DFT results

Calculations on Sr2Au3Si in Pmm2 with r²SCAN yield a net moment of 0.00 μB per atom.
With r²SCAN, we obtain for TaMg15Si16O48 in Cm a density of 4.29 g/cm³, an energy above competing phases of 293 meV/atom and a cohesive energy of 5.81 eV/atom.